[B3LYP] BaSrTi2O6 in Imm2 (remark: doubtful: it includes the strain energy of another functional's geometry): E_mix (ref. BaTiO3 and SrTiO3, both Amm2) = 9.115 meV per atom